Crystal	Symmetry	Method	Remark	Highest zone-center phonon [cm-1]
BaCa2Mg2Sn2 intermetallic	R-3m	MACE-MPA-0 (machine-learned potential)	without LO-TO splitting	243
V11Pt intermetallic	Immm	PBEsol	without LO-TO splitting	309
SnPb4SeTe4	R-3m	PET-OMat-S (machine-learned potential)	without LO-TO splitting	140
PtNi4CuAl4	Amm2	PBEsol	without LO-TO splitting	372
Ta4IrCo	P4/mcc	PET-OMat-S (machine-learned potential)	without LO-TO splitting	285
NiCu3Al intermetallic	R3m	PBEsol	without LO-TO splitting	317
cadmium indium oxide (Cd2In2O5)	R3m	PBEsol	without LO-TO splitting	582
zinc tin oxide (ZnSnO3)	Pnc2	MACE-MPA-0+D3(BJ) (machine-learned potential)	without LO-TO splitting	649
TaVMo intermetallic	P4/nmm	PBEsol	without LO-TO splitting	287
RhNiCu2 intermetallic	I-4m2	PBEsol	without LO-TO splitting	267
Mn3Ga4 intermetallic	R-3m	PBEsol	without LO-TO splitting	269
ScTaCo2Bi2 intermetallic	Pmn2_1	SevenNet-0 (machine-learned potential)	without LO-TO splitting	206